Calculated properties

tetragonal Zn5NbHf4 (space group P4/mmm) | MACE-MPA-0 (machine-learned potential) (remark: doubtful: the cell is unstable against strain in DFT) | bulk modulus: 113 GPa
triclinic CrSr2BaF8 (space group P-1) | MACE-MPA-0 (machine-learned potential) | bulk modulus: 27 GPa
orthorhombic BiSn3Cu4 (space group Pmm2) | DFT (PBEsol) | bulk modulus: 89 GPa
NiAg8 (space group I4/mmm) | DFT (PBEsol) | bulk modulus: 127 GPa
TaPtCuZn (space group F-43m) | PET-MAD-S 1.6 (machine-learned potential) | bulk modulus: 175 GPa
Y3IrCuNiAl3 (space group P-6) | SevenNet-0 (machine-learned potential) | bulk modulus: 91 GPa
SrCu4Ga4 (space group I4/m) | DFT (PBEsol) | bulk modulus: 84 GPa
HfNb2VC4 (space group I4/mmm) | DFT (PBEsol) | bulk modulus: 298 GPa